Calculated properties

O20 Sc7 W3 (space group P2_12_12) | r2SCAN+U | shear modulus: 72 GPa | Young's modulus (Y): 192 GPa
MgTi2N3 (space group C2/m) | r²SCAN | shear modulus: 192 GPa | Young's modulus (Y): 458 GPa
S4 Sc2 Sn1 (space group C2/m) | r2SCAN+rVV10 | shear modulus: 35 GPa | Young's modulus (Y): 87 GPa
B1 C1 Mo1 N1 Zr2 (space group Cmcm) | r²SCAN | shear modulus: 184 GPa | Young's modulus (Y): 448 GPa
Ge2 O9 Ta2 (space group C2/c) | r²SCAN | shear modulus: 96 GPa | Young's modulus (Y): 242 GPa
Nb1 Pd2 (space group I4/mmm) | r²SCAN | shear modulus: 50 GPa | Young's modulus (Y): 138 GPa
MgCoGe (space group P4/nmm) | r²SCAN | shear modulus: 57 GPa | Young's modulus (Y): 142 GPa
Cs3Mg3CH3Br8 (space group Ama2) | r2SCAN+rVV10 | shear modulus: 9 GPa | Young's modulus (Y): 23 GPa
aluminum arsenate (AlAsO4) (space group I4_1md) | r²SCAN | shear modulus: 152 GPa | Young's modulus (Y): 375 GPa
N14 Th13 (space group R-3m) | r²SCAN | shear modulus: 79 GPa | Young's modulus (Y): 205 GPa
RuC (space group F-43m) | r2SCAN+rVV10 | shear modulus: 72 GPa | Young's modulus (Y): 200 GPa
Al1 As2 Cs1 Se5 (space group P1) | r²SCAN | shear modulus: 7 GPa | Young's modulus (Y): 18 GPa